Within DD-PBE0 on HSE06 geometries, the hydrogen interstitial paired with interstitial oxygen in cubic yttrium oxide (charge 0, spin 1/2, about C1 symmetry, nucleus: Y with 7 O at 2.25 to 2.47 Å, 2.47 Å from the atom with the most spin) (remark: this charge is never the stable one; the isotropic part lacks core polarization) is found to have a ⁸⁹Y Fermi contact coupling a_iso of -1.34 MHz and an A_dip(⁸⁹Y) (A∥ = A_iso + 2A_dip) of -1.53 MHz.